Calculated properties

When K3InSb2 in #72 is calculated with r²SCAN, the shear modulus is 7 GPa and the Young's modulus is 19 GPa.
When InGeSe in #166 is calculated with strained cells' levels (r2SCAN, without spin-orbit coupling), the holes' deformation potential is 2.6 eV.
When V2OF5 in #1 is calculated with r²SCAN, the volume is 12.5 Å³/atom.
When BaGa2Se4 in #1 is calculated with HSE, the formation energy is -1.21 eV/atom.
When Zr4GaGe7 in #119 is calculated with Meep, on r2SCAN, the contrast of the mask's dense lines is 91.3 % and the mask's difference in best focus between two pitches is 10.2 nm.
When Sc3PtCu2 in #164 is calculated with GGA-PBEsol, the density is 7.53 g/cm³, the energy above competing phases is 1 meV/atom and the states at Fermi level is 0.64 per eV per atom.
When LiGe2N3 in #36 is calculated with HSE, the lattice thermal conductivity in its best direction at 300 K by the Boltzmann equation in HSE06 is 56.73 W/(m K).
When M'-type DyTaO4 is calculated with r2SCAN0 (remark: 4f levels left out), the computed least direct gap is 7.31 eV.
We ran r2SCAN+U on MnGa(BO3)2 in #2 and found that its shear modulus is 98 GPa and its Young's modulus is 250 GPa.
We ran a fit to the RPA's screening (on r2SCAN's bands) on Sr2ZnSi2O7 in #113 and found that its inverse range of the screening is 1.40 Å⁻¹.
We ran HSE on Hg2TeO5 in #33 and found that its computed least direct gap is 1.84 eV.
When Ag2InBS4 in #82 (gap: HSE06, wavelength: 248, thickness: 500) is calculated with r²SCAN, the computed Kane energy of the transition across the least direct gap is 2.09 eV.